First-principles data

| Formula | Symmetry | Case | Theory | Remark | Result |
|---|---|---|---|---|---|
| amorphous HfO2 with 6.7 F per nm² | - | ligand transfer F* + HI → I* + HF, which hands I to a top Hf atom (originally bonded to 5 F and 1 O), 1.19 nm² cell | HSE06-D3(BJ)//r²SCAN+rVV10 | not checked against measurements; one patch of a glass that a learned potential made; the surface is metastable, as it has a lower form | energy of the most stable bound state found, relative to the separated reactants -0.96 eV; E(separated products) − E(most strongly bound state found) 0.94 eV |
| intermediate in the aqueous cleavage of the Si-Si bond of Si(OH)-Si at a corner of a ten-atom cage cut from silicon and capped with H, as on a (111) face (a cluster model of silicon) by OH⁻ with N(CH3)4⁺ | - | 3 further explicit waters, etchant at 1 mol/L, its parts already together, direct path with no adduct; at this point: with the bond broken and a new group on the center | B3LYP-D4/C-PCM | - | Si–Si distance to the leaving group 4.231 Å |
| SiH2I2* dissociation into SiHI2* and H* on Si-terminated CoSi2(111) with 5.4 preadsorbed Co atoms per nm² | - | simulation cell of 1.12 nm² in the surface plane | harmonic transition-state theory on r²SCAN+rVV10//rev-vdW-DF2 | the same calculation in rev-vdW-DF2 missed its lab check on clean surfaces' barriers; may include the slab's own magnetism; no saddle was found on the path | log10 kb (s⁻¹ per site, unit coverages) at 300 °C 6.8; log10 of the reactive uptake coefficient per gas-surface collision at T = 300 °C 0.0 |
| Ru | P63/mmc | cleavage through a sheet of Ni on Ru sites in the (0001) plane, 3.95 Ni per nm² or 1 per 4 primitive cells of the plane, neutral cell, cut between atomic planes 2.13 Å apart | PBEsol on rescaled r²SCAN geometries | not checked against measurements | relaxed W_sep (total for the two surfaces) 5.76 J/m^2 |
| Mn substituting for Cu at the coincidence interface of Al-terminated θ-CuAl2(001) with TiN(001) | - | solute coverage 1 atom per 0.72 nm², 1:4 coincidence cell, 0° rotation, TiN strained 0.3% and 0.3% | DFT (PBEsol) | the same calculation in r2SCAN missed its lab check; an idealized interface, with no sites tried inside the TiN | Rice-Wang ΔW_sep per solute, solute retained on the cleaved CuAl2 surface (< 0 embrittling) 0.73 eV |
| (101) surface of α-cristobalite SiO2 with a single-silanol density of 4.9 nm⁻² | - | etch step (*NH)SiF2(CH3) + HF(g) + NH3(g) → *NH2 + NH3(g) + SiF3(CH3)(g) (HF breaking the last Si-N back bond, with NH3 as the proton's relay), periodic slab with a lateral area of 1.63 nm² | HSE06-D3(BJ)//r²SCAN+rVV10 with a CCSD(T) cluster correction | not checked against measurements; a better way to the gas may need less | ΔE for desorbing both volatile reaction products 0.77 eV |
| h-BN | P63/mmc | C on B's site next to Mg on B's site, at the measured lattice, charge -1, spin 1/2, about C1 symmetry, nucleus: B with 3 N at 1.38 to 1.51 Å, 2.59 Å from the atom with the most spin | r²SCAN on HSE06 geometries | this charge is never the stable one; in a test radical the isotropic part was over 25% off the all-electron value | isotropic hyperfine parameter a for ¹¹B 5.41 MHz; dipolar hyperfine coupling T of ¹¹B (A∥ = a_iso + 2T) 2.09 MHz |
| *HCHO → *CH2 + *O on PF3*-precovered Mo(110), 3.6 PF3* nm⁻² | - | simulation cell of 1.12 nm² in the surface plane | rev-vdW-DF2 | this method missed its lab check on clean surfaces' barriers; any barrier to entering the layer is left out | transition-state energy relative to the gas-phase reactant -2.00 eV |
| (0001)-oriented wurtzite Ga0.67Sc0.33N between short-circuited vanadium-terminated VN(111) electrodes | - | rock-salt VN contacts strained to fit a film 8 cation layers thick, ordered alloy with the less common cation in zigzag chains, single polarization domain | spin-polarized r²SCAN+rVV10 on geometries relaxed without spin | the same calculation in HSE06 missed its lab check; an interface reacted; rough, as the potential in the film isn't linear | Schottky barrier for electrons ΦBn (P away from the contact) 1.17 eV; electron Schottky barrier height with polarization pointing toward the interface 1.21 eV; hole barrier height for polarization directed away from the interface 2.26 eV; hole barrier Φh at the interface with positive bound polarization charge 2.22 eV |
| zinc-blende CdTe | F-43m | Sn on Cd's site, in its lowest form at each charge | HSE06 hybrid DFT | not checked against measurements | ΔE_form at ε_vol = -1.5% (hydrostatic), q = +1, EF at VBM 63 meV; ΔE_form at ε_vol = +1.5% (hydrostatic), q = +1, EF at VBM -60 meV; strain-induced shift in formation energy under -2% in-plane biaxial strain on (001), q = +1, EF = E_VBM 109 meV; strain-induced shift in formation energy under +2% in-plane biaxial strain on (001), q = +1, EF = E_VBM 31 meV; formation energy change ΔE_form at the VBM for defect charge +1 (uniaxial stress ∥ [110], -1% strain) 52 meV; formation energy change ΔE_form at the VBM for defect charge +1 (uniaxial stress ∥ [110], +1% strain) 8 meV |
| Pt | #225 | A-step kink (close-packed edge, square microfacet) on (111) terraces, 11-fold coordinated Pt site (neighbors within 3.32 Å) on vicinal (9 7 13) with 9.3 Å wide terraces and a kink–kink distance of 6.9 Å, no reconstruction | DFT (PBEsol) | - | outward displacement from the bulk position normal to the vicinal surface 0.10 Å; mean bond strain with respect to the bulk crystal 0.3 %; centroid of the occupied d-projected DOS with respect to EF -3.12 eV |
| HfZrO4 | #7 | Ti atom occupying a Hf lattice site neighboring a Mg atom occupying a Hf lattice site (Ti_Hf–Mg_Hf), polar orthorhombic phase, Hf and Zr in alternate (001) planes, charge -1, spin 1/2, about C1 symmetry, nucleus: Zr with 7 O at 2.03 to 2.29 Å, 2.29 Å from the atom with the most spin | DD-PBE0 on HSE06 geometries | this charge is never the stable one; the isotropic part is numerically unsure by about 3 MHz; the isotropic part lacks core polarization | a_iso(⁹¹Zr) 8.95 MHz |
| hydroxylated m-ZrO2(-111) with 2.3 terminal OH, 2.3 bridging OH and 2.3 H2O per nm² | - | C atom (in C2H6Ga; bonded to 3 H and Ga; one of 2 alike) of the adsorbed product of the step O-H* + GaMe3 → O-GaMe2* + CH4, areal coverage of 0.75 per square nanometer | r²SCAN+rVV10 | the product may have lower forms | bonded C–H distance 1.09 Å; bonded C–Ga distance 1.95 Å; height above the topmost non-hydrogen atom of the adsorbate-free surface 1.6 Å |
| bare GaN(10-10) surface | - | reaction N2H4(g) → NH2* + NH2* (dissociative adsorption; NH2 goes to the Ga atom and NH2 to the N atom) at two bonded surface atoms (bare Ga and bare N), 1.32 nm² slab cell | transition-state theory on r²SCAN+rVV10 | this method missed its lab check on barriers; its electronic state is in doubt | decadic logarithm of the rate per available site in 1/s, from the gas phase over the barrier, at 1 Torr and 700 °C -0.6; decadic logarithm of the rate per available site in 1/s, from the gas phase over the barrier, at 1 Torr and 900 °C 0.2; decadic logarithm of the rate per available site in 1/s, from the gas phase over the barrier, at 1 Torr and 1100 °C 0.8; lg(k/s⁻¹), adsorbed state → TS, at 700 °C 0.8; lg(k/s⁻¹), adsorbed state → TS, at 900 °C 3.4; lg(k/s⁻¹), adsorbed state → TS, at 1100 °C 5.3 |
| vitreous As2Se3 | - | one H2O molecule, in the limiting constriction of one cell, whose centre lies 2.18 Å from the nearest atom of the undistorted network, shortest contact 2.28 Å for H···Se | r²SCAN on r²SCAN+rVV10 geometries | not checked against measurements; a learned potential made the glass | permeation energy barrier ΔE_perm (top of the easiest pathway through the glass, with the free gas as zero) 0.14 eV; energy barrier for diffusion along the easiest path through the glass (highest point minus lowest-energy site) 0.57 eV |
| ZnO | - | N atom occupying an O lattice site neighboring a Cu atom occupying a Zn lattice site (N_O–Cu_Zn), charge -1, spin 1/2, about C3v symmetry, nucleus: Zn with 4 O at 1.95 to 1.99 Å, 3.22 Å from the atom with the most spin, mean of 6 alike | HSE06 hybrid DFT | - | CQ(⁶⁷Zn) -5.29 MHz; quadrupolar asymmetry parameter ηQ 0.38; atomic spin population (Voronoi partitioning) -0.001 electrons |
| diffusion of the pair of substitutional Zr and a vacancy on Si sites along the (112)[1-10] symmetric tilt grain boundary in C11b WSi2 | - | - | DFT (PBEsol) | not checked against measurements | E_seg relative to the same defect in bulk WSi2 (negative = bound) -3.15 eV |
| clean GaAs(110) surface | - | Cl atom (bonded to Cl) of intact adsorbed Cl2, areal coverage of 0.74 per square nanometer | HSE06 ΔSCF on r²SCAN+rVV10 geometries | not checked against measurements; at best metastable, as a reacted form is lower; less sure, as electrons probably drifted into a level that the hole pulls down | Cl 2p3/2 binding energy minus that of Cl bonded to Cl in gaseous Cl2 -6.35 eV |
| wurtzite AlN | P63mc | Fe on Al's site, net spin 4 μB at charge +1 and 5 μB at charge 0 | r2SCAN meta-GGA | - | mass-weighted lattice relaxation ΔQ between the +1 and 0 charge states 0.89 amu^½ Å; max. atomic displacement, +1/0 0.12 Å |
| single tantalum adatom at an A-type step, with its square microfacet, on Re(0001) | - | - | transition-state theory on r²SCAN+rVV10 | this method missed its lab check on barriers; the prefactor is assumed, and may be tenfold off | step-down rate per path via exchange with a step-edge atom at 25 °C 250 s⁻¹; step-down rate per path via exchange with a step-edge atom at 100 °C 24000 s⁻¹; step-down rate per path via exchange with a step-edge atom at 250 °C 4.5e+06 s⁻¹; step-down rate per path via exchange with a step-edge atom at 400 °C 8.2e+07 s⁻¹ |
| non-crystalline In–Ga–Zn oxide with [In]:[Ga]:[Zn] = 2:1:2 | - | O atom (neighbours Ga at 1.88 Å (which has 4 O), In at 2.06 Å (4 O), In at 2.23 Å (6 O); 1.68 Å from the defect) at an O vacancy (charge +2; the missing O was bonded to 1 In, 1 Ga and 1 Zn; nearest metals Ga at 1.9 Å, Zn at 2.0 Å, In at 2.6 Å, Ga at 3.3 Å and Ga at 3.3 Å) | r²SCAN with half a core hole | such values missed their lab check; a learned potential made the glass; includes a lasting rearrangement of the glass | O K-edge XAS onset shift vs. the same atom in the defect-free structure 0.02 eV; O K-edge NEXAFS centroid shift referenced to the same atom without the defect -0.03 eV |
| deposition of solid W from WBr5 vapor and 5/4 equiv of gaseous SiH4 with 5/4 SiBr4 and 5/2 H2 as gaseous byproducts | - | - | rev-vdW-DF2 | this method missed its lab check, putting depositions too far uphill | ZPE-uncorrected reaction energy (electronic energies only) -2.83 eV; Gibbs free energy of reaction at 200 °C and 1 bar partial pressure of each gas -3.55 eV; Gibbs free energy of reaction at 300 °C and 1 bar partial pressure of each gas -3.68 eV; Gibbs free energy of reaction at 400 °C and 1 bar partial pressure of each gas -3.81 eV |
| Si | - | substitutional Sn atom neighboring a substitutional Se atom (Sn_Si–Se_Si), lowest-energy configuration for each charge state | HSE06 hybrid DFT | - | algebraically smallest eigenvalue of Pij, the elastic dipole tensor, in the +2 charge state with EF at the valence-band edge (positive if the crystal expands) 9.7 eV; intermediate principal double-force moment of the defect (elastic dipole, positive = expansive), charge +2, Fermi level at the top of the valence band 10.6 eV; maximum principal elastic dipole, charge +2, EF − E_VBM = 0 (positive for expansion) 10.6 eV |
| bare, unpassivated (101) surface of the anatase polymorph of TiO2 | - | surface O atom (bonded to 2 Ti, and to O of the adsorbate; 0.1 Å above the adsorbate-free surface's top heavy atom) beside adsorbed atomic O, areal coverage of 0.86 per square nanometer | HSE06 ΔSCF on r²SCAN+rVV10 geometries | - | BE(O 1s) relative to E_vac of the surface prior to adsorption (single-line experimental calibration) 538.15 eV; O 1s binding energy shift relative to the substrate peak 2.50 eV |
| diamond (C) | - | substitutional Y atom (Y_C), charge 0, spin 1/2, about Cs symmetry, nucleus: C with 4 C at 1.51 to 1.54 Å, 3.6 Å from the atom with the most spin, mean of 2 alike | HSE06 hybrid DFT | - | ¹³C Fermi contact term a 7.66 MHz; b(¹³C) (where A∥ = a + 2b) 1.20 MHz; atomic spin population (Voronoi partitioning) 0.009 electrons; PAW-sphere s spin population of the atom 0.001 electrons; l = 1 component of the spin population in the atom's PAW sphere 0.005 electrons |
| Si0.5Ge0.5(100) surface with OH bound to the Si atom and H to the Ge atom of each dimer, on alternating sides of the row | - | B atom (bonded to 3 Cl, and to O of the surface) of intact adsorbed BCl3, areal coverage of 0.82 per square nanometer | r²SCAN on r²SCAN+rVV10 geometries | one random arrangement of the alloy | ground-state q_Bader(B) 2.13 e; net Bader charge of the core-ionized boron atom, core-hole charge included 0.88 e; number of electrons gained by the adsorbate on core-hole formation from Bader analysis, which overestimates the charge transfer 0.42 |
| gaseous PtCl2(tmeda) | - | name: dichloro(tetramethylethylenediamine)platinum | binary-encounter-Bethe (BEB) theory on Hartree-Fock orbitals with an ωB97M-V threshold | not checked against measurements | total electron ionization cross section at 50 eV 30.3 Å²; total electron ionization cross section at 70 eV 32.2 Å²; total electron ionization cross section at 100 eV 31.5 Å²; total electron ionization cross section at 200 eV 25.2 Å²; total electron ionization cross section at 500 eV 14.8 Å²; total electron ionization cross section at 1000 eV 9.01 Å² |
| Mo2C | #60 | diffusion of interstitial Mn, a < c < b | PBEsol on r²SCAN geometries | - | μ(Mn) at the transition state 0 μ_B |
| the reaction Al(CH2CHCH2)(C2H5)* → Al(C2H5)* + CH2CHCH2* on Al-terminated Ni2Al3(10-11) | - | - | rev-vdW-DF2 | this method missed its lab check; the saddle has no imaginary mode on a rigid slab | activation barrier relative to the adsorbed reactant 0.03 eV |
| indium gallium oxide (amorphous, 1 In per 2 Ga) | - | O atom (neighbours Ga at 1.83 Å (which has 5 O), Ga at 1.90 Å (5 O), In at 2.23 Å (6 O)), pristine structure from quench run 8, 1 eV line broadening, absolute energy scale set by the measured peak of ZnO | LAK with a full core hole on r²SCAN geometries | not checked against measurements; a learned potential made the glass | absolute height of the 1st of 3 peaks in the oxygen K-edge absorption spectrum 0.83 Mb; O K-edge XAS peak cross-section (peak 2 of 3) 1.03 Mb; photoabsorption cross-section σ at the 3rd of 3 O K-edge peaks 0.91 Mb |
| originally bare (1-102) face of alpha-Al2O3 after uptake of 6.6 HF molecules per square nanometer | - | reaction HF(g) → HF(surface, split or whole), lateral cell area of 1.22 nm² | HSE06//r²SCAN+rVV10 | not checked against measurements | average ΔE of reaction over the coverage range from zero to the present coverage -1.94 eV; avg. reaction energy, initial coverage 4.1 nm⁻², final coverage as stated -1.80 eV |
| zinc-blende BP | #216 | As interstitial (As_i), defect charge +1, concentration 1e20 cm⁻³, carrier-phonon scattering not included | PBEsol (partly with r²SCAN force constants) + T-matrix and Boltzmann transport | the same calculation in r2SCAN missed its lab check on dopants that give free carriers; from a small supercell, whose images affect the defect strongly | loss of lattice thermal conductivity (LTC) at 300 K 75 %; increase in thermal resistivity at 300 K 6.1 m K/kW |